First-principles data

Crystal, Symmetry, System, Method, Calculated largest energy gap near the Fermi level [eV], Calculated HOMO-LUMO gap [eV]
orthorhombic aluminum niobate, Pbcn, "N substituting for O (N(O)) (next to 1 Al and 2 Nb), 1/32 substitution", r²SCAN, 1.660, 1.660
rhombohedral AlIn3PAs3, R3m, "Mg substituting for In (Mg(In)) (next to 3 As and 1 P), Mg doping level: 16.7%", GGA-PBE, 0.498, 0.000